Within PET-OMat-S (machine-learned potential), Mo3Ru2Cu3 (P-4m2) is found to have a single-crystal elastic constant C44 of 93.58 GPa and a Poisson's ratio (Voigt–Reuss–Hill average) of 0.397.